DFT results

Q: What does optB88-vdW//rev-vdW-DF2 give for CH3 adsorbed on Mo/Si-terminated tetragonal MoSi2(110) (remark: the same calculation in rev-vdW-DF2 missed its lab check on binding energies)?
A: The harmonic free energy of adsorption at 10 Pa (200 °C) is -0.73 eV, the harmonic free energy of adsorption at 10 Pa (300 °C) is -0.48 eV and the harmonic free energy of adsorption at 10 Pa (400 °C) is -0.23 eV.